First-principles data

| formula | space group | system | theory | remark | result |
|---|---|---|---|---|---|
| Ge(111) whose top-layer Ge atoms each carry one H | - | etch step (*Ge)3Ge(NH2) + HF(g) → (*Ge)2GeF(NH2) + *GeH (HF breaking the Ge-Ge back bond), 1.25 nm² supercell | transition-state theory on r2SCAN+rVV10 | this method missed its lab check on barriers; a higher saddle may lie on the way; a lower path may exist | log10 of the rate in s⁻¹ at which a free site reacts over the barrier with the gas at 1 Torr, 250 °C -12.2; log10 of the rate in s⁻¹ at which a free site reacts over the barrier with the gas at 1 Torr, 600 °C -6.1; log10(k/s⁻¹) from the adsorbed state at 25 °C -23.9; log10(k/s⁻¹) from the adsorbed state at 250 °C -8.1; log10(k/s⁻¹) from the adsorbed state at 600 °C 0.4 |
| amorphous multicomponent oxide with In, Ga and Zn cations in a mole ratio of 1:3:6 | - | O atom (neighbours Zn at 1.97 Å (which has 4 O), Ga at 2.02 Å (5 O), Zn at 2.10 Å (5 O), In at 2.16 Å (6 O)), no defects, quench #5 | LAK ΔSCF on r2SCAN geometries | not checked against measurements; a learned potential made the glass | O 1s core-level shift (CLS) from the mean O binding energy in the pristine film -0.49 eV |
| scission of surface-bound Hf(NH$_{2}$)F into surface-bound HfF and NH$_{2}$ on the Hf/N termination of HfN(100) | - | - | rev-vdW-DF2 | this method puts whole depositions too far uphill | ΔE of reaction with adsorbates at infinite separation 1.46 eV |
| Ca/Sn co-doped rocksalt GaN with 12.5% Ca and 12.5% Sn on the cation sites | - | zero external stress, random alloy modelled by one Ga$_{36}$Ca$_{6}$Sn$_{6}$N$_{48}$ SQS | HSE06 on r2SCAN+rVV10 geometries | not checked against measurements | highest occupied level relative to that of the wurtzite phase, aligned at the anions -0.35 eV; conduction band edge position relative to the wurtzite conduction band edge, aligned at the anions 0.18 eV |
| monoclinic hafnia | - | Mg$_\text{Hf}$-Nb$_\text{Hf}$ pair, charge 0, spin 1/2, about C1 symmetry, nucleus: Hf with 7 O at 2.06 to 2.23 Å, 2.23 Å from the atom with the most spin | DFT-HSE06 | this charge is never the stable one; the isotropic part lacks core polarization | isotropic hyperfine coupling constant of ¹⁷⁷Hf -16.9 MHz; ¹⁷⁷Hf dipolar HFC A$_{dip}$ (A∥ = A$_{iso}$ + 2A_dip) -0.59 MHz |
| NiCl$_{2}$* → NiCl* + Cl* on I-precovered Ni/Si-terminated NiSi(111) (5.2 I/nm²) | - | supercell area of 1.16 nm² | optB88-vdW//rev-vdW-DF2 | the same calculation in rev-vdW-DF2 missed its lab check on clean surfaces' barriers; the barrier may be too high, as the path starts above the reactants' lowest state; the saddle has no imaginary mode on a rigid slab; the layer rearranges into a higher form than its reference, and a lower one may exist; the saddle is mainly another motion than the bond's breaking | ΔE$_{a}$,app (covered − clean), with gas-phase reference states 1.52 eV |
| wurtzite AlN with 16.7% Ga and 16.7% Lu on the cation sublattice | - | zero external stress, random alloy modelled by one Al$_{32}$Ga$_{8}$Lu$_{8}$N$_{48}$ SQS | HSE06 on r2SCAN+rVV10 geometries | this method missed its lab check | calculated energy band gap (counting any defect levels) 4.4 eV |
| bixbyite indium(III) oxide | Ia$\bar{3}$, #206 | N$_\text{O}$-Ti$_\text{In}$ pair, charge +1, spin 1/2, on the In site with 6 O at a mean 2.19 Å, about C1 symmetry, nucleus: Ti with 5 O at 1.90 to 2.19 Å and 1 N at 2.02 Å, part of the defect, 2.02 Å from the atom with the most spin | r2SCAN on HSE06 geometries | this charge is never the stable one | net spin within the atom's Voronoi cell -0.029 electrons |